Computed values

Task: estimate the r2SCAN result for GeO4Si in I-4.
Answer: bulk modulus 28 GPa

Task: estimate the PBEsol, with HSE06's band energies result for chalcopyrite As2BeSn.
Answer: acoustic phonons' share of the electrons' resistance, to the nearest 5% 0.00 %, momentum relaxation time of electrons 63 fs, electron mobility from full matrix elements, along the best axis 470 cm²/(V s), size of the Seebeck coefficient with 10¹⁸ electrons per cm³, by that model 390 μV/K, electrons' density-of-states mass on HSE06's bands 0.68 mₑ and acoustic phonons' share of the holes' resistance, to the nearest 5% 5 %

Q: What does r2SCAN give for Li2Ca2Ge5O13 in P-1?
A: The electronic permittivity by r2SCAN is 2.91.

Task: estimate the Boltzmann equation in r2SCAN+U result for GeNi4O8Ti in Immm (temperature: 300).
Answer: mean width of the phonons, as a share of their frequency, in r2SCAN+U at 300 K 2.9 % and share of the lattice thermal conductivity that is tunnelling between modes at 300 K by the Boltzmann equation in r2SCAN+U 5.96 %

Q: What does HSE06, with r2SCAN's spin-orbit correction give for Ba2LaAg5Se6 in C2/m?
A: The computed band gap in the photodiode is 1.98 eV.

Task: estimate the r2SCAN result for the NdPd2Sn2 (101) surface in P4/nmm.
Answer: surface energy 1.1 J/m²

Task: estimate the r2SCAN+rVV10 result for Ga in Fm-3m.
Answer: density 6.60 g/cm³, cohesive energy 2.91 eV/atom and states at Fermi level 0.398 per eV per atom
In the lab, Ga (orthorhombic, Cmce) shows a density of 5.904 g/cm³. In the lab, Ga (pseudotetragonal, Cmce) shows a cohesive energy of 64.9 kcal/mol (heat of sublimation).

Task: estimate the linear response in r2SCAN result for C15b Cu5Zr.
Answer: electron-phonon coupling λ 0.47

Task: estimate the Boltzmann transport at a constant relaxation time (r2SCAN's bands fitted to HSE06's, with spin-orbit coupling) result for BeP4Si2Zn in I-4 (temperature: 600, bands: hse06, doping: 19).
Answer: Seebeck coefficient with 10¹⁹ holes per cm³ at 600 K from the bands alone 455 μV/K, conductivity mass with 10¹⁹ holes per cm³ at 600 K 0.52 mₑ, complexity factor with 10¹⁹ holes per cm³ at 600 K 5.9, peak power factor with holes at 600 K for 10 fs 54.0 μW/(cm K²), peak power factor with holes at 600 K for 10 fs along the best axis 54.2 μW/(cm K²) and ratio of the best axis's peak power factor with holes at 600 K to the worst axis's at that doping 1.0

Task: estimate the r2SCAN+rVV10 result for CdI2-type Te2Ti.
Answer: plasma frequency along a 3.07 eV, plasma frequency along b 3.07 eV, plasma frequency along c 1.87 eV and highest plasma frequency of any direction 3.07 eV

Task: estimate the r2SCAN result for Ag3GePd6 in P21/m.
Answer: shear modulus 38 GPa and Young's modulus 104 GPa

Task: estimate the r2SCAN+rVV10 result for As4GeHg2Si in I-4.
Answer: density 6.82 g/cm³, energy above competing phases 47 meV/atom, cohesive energy 2.84 eV/atom and states at Fermi level 0.00 per eV per atom

Q: What does r2SCAN give for In11S16 in P-4m2?
A: The volume is 24 Å³ per atom.

Task: estimate the derived from AMSET without the carriers' screening of phonons (r2SCAN's bands fitted to HSE06's, with spin-orbit coupling), and from the phonons' Boltzmann equation (r2SCAN+rVV10) result for CdInSbTe in R3m.
Answer: peak figure of merit with holes at 600 K for the lattice scaled from 300 K 0.333

Q: What does HSE06 with independent particles, at 193 nm give for tetragonal F6KRb2Sc?
A: The birefringence at 193 nm, if that lies below the direct gap, on HSE06's bands is 0.002 and the refractive index at 193 nm, if that lies below the direct gap, on HSE06's bands is 1.50.

Task: estimate the PBEsol result for Al6Co in Cmcm.
Answer: density 3.55 g/cm³, energy above competing phases 67 meV/atom and states at Fermi level 0.49 per eV per atom